OH-terminated amorphous HfO$_2$ (6.7 OH nm⁻²), surface Hf atom (bonded to 6 O, and to N of the adsorbate; 2.9 Å below the adsorbate-free surface's top heavy atom) beside intact adsorbed Mo(NMe2)4, adsorbed at a surface density of 0.84 × 10¹⁴ per cm² / r2SCAN ΔSCF on r2SCAN+rVV10 geometries (remark: its lab check passed, but had no case like this; one small patch, and a learned potential made the glass; a lower magnetic state wasn't used; its calibration, in a metal, may not carry over; at best metastable, as a reacted form is lower; less sure, as electrons probably drifted into a level that the hole pulls down; less sure for a transition metal in a compound) / BE(Hf 4f7/2) relative to E$_{vac}$ of the surface prior to adsorption (single-line experimental calibration): 20.74 eV